First-principles data

Task: estimate the r2SCAN result for Ag3RuO3F3 in R3.
Answer: log moment slope with log volume -0.02 and hydrostatic bulk modulus 70.3 GPa

Task: estimate the r2SCAN result for Ni₃ZrS₃ in R-3.
Answer: log moment slope with log volume 1.19 and hydrostatic bulk modulus 127 GPa